Computed values

r2SCAN meta-GGA run on monoclinic Ag2F5 (C2/c) finished: reflectance (450 nm) = 26 %, reflectance (550 nm) = 29 %, reflectance (633 nm) = 34 %, reflectance (650 nm) = 35 %
r2SCAN meta-GGA run on monoclinic W5Mo4 (C2/m) finished: reflectance (450 nm) = 54 %, reflectance (550 nm) = 57 %, reflectance (633 nm) = 58 %, reflectance (650 nm) = 57 %